DFT results

RbC8 (space group P6/mmm), (10-10) surface, 17.1 Å film by LDA → surface energy 3.03 J/m²
tetragonal barium strontium oxide (BaSrO2) (space group P4/mmm, no. 123), (110) slab, 5.4 Å thin film by PBE+D4 (remark: doubtful: it includes the strain energy of another functional's geometry) → surface energy 0.44 J/m²
monoclinic platinum palladium selenide (PtPdSe4) (space group P2_1/c, no. 14), (010) slab, 5.9 Å thin film by PBEsol → surface energy 0.39 J/m²
NaTl-type LiZn (space group Fd-3m), (111) surface, 10.5 Å film by PBE (remark: doubtful: it includes the strain energy of another functional's geometry) → surface energy 0.79 J/m²
wurtzite MgTe(10-10) surface, 4.0 Å thin film by PBE → surface energy 0.25 J/m²
zinc-blende ScN(110) surface (space group F-43m, no. 216), 8.6 Å thin film by r2SCAN → surface energy 1.73 J/m²
tetragonal zirconium oxide (ZrO2) (space group P4_2/nmc, no. 137), (100) slab, 3.6 Å thin film by CHGNet 0.3.0 (machine-learned potential) → surface energy 0.65 J/m² [experiment: ZrO2 (tetragonal, P42/nmc): mean surface energy 0.9 J/m² (nanostructure, surface enthalpy, nanocrystalline samples, area from XRD crystallite size, oxide melt solution calorimetry)]
Au3CuSn4 (space group C2/m), (100) surface, 5.4 Å film by SevenNet-0 (machine-learned potential) → surface energy 0.55 J/m²
monoclinic hafnium zirconium oxide (HfZrO4) (space group P2_1/c, no. 14), (001) slab, 10.7 Å thin film by PBE (remark: doubtful: it includes the strain energy of another functional's geometry) → surface energy 1.30 J/m²
PbAl2HfO6 (space group P-3m1), (11-20) surface, 7.0 Å film by LDA (remark: doubtful: it includes the strain energy of another functional's geometry) → surface energy 0.84 J/m²
monoclinic AlNbO4(100) surface, 11.6 Å thin film by PBE (remark: doubtful: it includes the strain energy of another functional's geometry) → surface energy 1.33 J/m²
monoclinic CuSn4AuBi4 intermetallic (space group C2, no. 5), (100) slab, 6.6 Å thin film by PET-OMAD-S (machine-learned potential) → surface energy 0.43 J/m²